Computed values

When a (110)-oriented RhSrKH6 surface (F-43m) (d_slab = 10.8 Å) is calculated with r2SCAN+D3(BJ)-ATM, the electron affinity χ is 2.00 eV.

When a (100)-oriented potassium monophosphide surface (P2_12_12_1) (d_slab = 6.0 Å) is calculated with HSE06 hybrid DFT, the electron affinity χ is 1.50 eV.

We ran HSE12s on a (010)-oriented Al2In2AsSb3 surface (P1) (d_slab = 6.6 Å) and found that its electron affinity χ is 4.59 eV.

We ran PBE0@PBE on a (11-20)-oriented HgK4P2 surface (R-3m) (d_slab = 11.2 Å) and found that its electron affinity χ is 1.67 eV.

We ran BEEF-vdW on a (010)-oriented Cu2SiSeTe2 surface (Cmc2_1) (d_slab = 3.5 Å) and found that its electron affinity χ is 3.89 eV.

We ran HSE06 hybrid DFT on the (010) surface of HgZnS2 (Pna21) (4.0 Å film) and found that its electron affinity χ is 3.52 eV.

We ran r2SCAN meta-GGA on a (100)-oriented Ga2InAs2Sb surface (Imm2) (d_slab = 4.2 Å) and found that its electron affinity χ is 3.70 eV.

When a (100)-oriented PtTiSr2O6 surface (I4/m) (d_slab = 11.0 Å) is calculated with HISS, the electron affinity χ is 4.26 eV.